According to DFT (PBEsol), B2 ScIr (Pm-3m) has a compression modulus of 184 GPa.
At the SevenNet-l3i5 (machine-learned potential) level, SrCaAu2As2 (Imm2) shows a compression modulus of 53 GPa.
According to DFT (PBEsol), B6AsN5 (P31m) has a compression modulus of 306 GPa.
According to Stillinger-Weber (force field), Zn5S4Se (R3m) has a compression modulus of 83 GPa.
According to PET-OMAD-S (machine-learned potential), Mg4SSe2Te (C2/m) has a compression modulus of 58 GPa.
According to DFT (PBEsol), YGaN2 (P-4m2) has a compression modulus of 138 GPa.
At the DFT (PBEsol) level, Ca4GaSb (P4/mmm) shows a compression modulus of 32 GPa.
According to PET-OMat-S (machine-learned potential), Ag3AuSe2 (R32) has a compression modulus of 39 GPa.
According to DFT (PBEsol), Sc5Y3N8 (P4mm) has a compression modulus of 184 GPa.
At the HISS level, CoNiCuAl2 (P3m1) shows a compression modulus of 149 GPa.
According to DFT (PBEsol), GaAl3As3Sb (Pmm2) has a compression modulus of 66 GPa.
According to MACE-MPA-0 (machine-learned potential), TiNb2Sb (P42/mmc) has a compression modulus of 173 GPa.